{"formula": "orthorhombic VTaTiZrN2", "sg": "No. 25", "case": "1/1 superlattice", "xc": "DFT (r2SCAN)", "average distance between Zr and its 5 nearest neighbours [Å]": 2.253}